PBEsol run on quartz (silicon dioxide) in P3_221, no. 154, gold hopping between interstitial positions, path: the lowest for long-range travel along one line, charge -1 (remark: a rival form or path lies close; not checked against measurements) finished: lowest principal value of the saddle's elastic dipole less the ground state's orientation average (positive if it expands the crystal) = -5.1 eV, middle principal value of the saddle's elastic dipole less the ground state's orientation average (positive if it expands the crystal) = 0.3 eV, highest principal value of the saddle's elastic dipole less the ground state's orientation average (positive if it expands the crystal) = 2.6 eV
r2SCAN+rVV10 run on a free-standing (0001) film of 2 cation layers cut from hexagonal (P-3m1) La2O3, indexed on a 3.9 × 3.9 × 6.1 Å cell, bare (remark: the same calculation in HSE06 missed its lab check; the k-mesh can miss a band edge) finished: ionisation energy (from the bulk band edge, mean of both faces) = 6.03 eV